DFT results

Ta substituting for Ni at the Σ3 (112)[1-10] symmetric tilt grain boundary in CsCl-type NiAl, 1.24 solute atoms per nm² by RPBE (remark: not checked against measurements) => lowest segregation energy relative to the same kind of site in bulk NiAl (negative if bound) -0.82 eV